We ran the RPA on formation and cohesion (on r²SCAN's orbitals) on Li4B2O5 (space group Pca2_1) and found that its formation energy E_f at the RPA level is -2.427 eV per atom and its RPA atomization energy per atom is 5.08 eV per atom.
We ran r2SCAN on V5Pt(201) (space group C2/m) and found that its surface energy γ is 2.8 J m⁻².